At the PBEsol level, cubic Ba2BiAsO6 [#225] shows an isotropic shear modulus μ (Hill approximation) of 67.06 GPa, an E_Hill of 173.4 GPa, a VRH Poisson's ratio of 0.293, a polycrystalline longitudinal sound velocity of 5.504 km/s, a transverse sound velocity vt of the polycrystalline aggregate of 2.977 km/s and a Debye temperature derived from elastic moduli of 406.9 K.